Calculated properties

* Al(CH3)3 adsorbed on Al-terminated γ-TiAl(110) precovered with 8.8 CH3 per nm², 1.37 nm² cell: rev-vdW-DF2 (remark: the surface itself rearranges; an adsorbed state may be short-lived; it may split as it lands; the layer has a lower arrangement that the search missed; the search may have missed a lower arrangement of the layer; may include a further rebuilding of the surface; the layer is metastable) Al–C bond length in the adsorbate 1.97 Å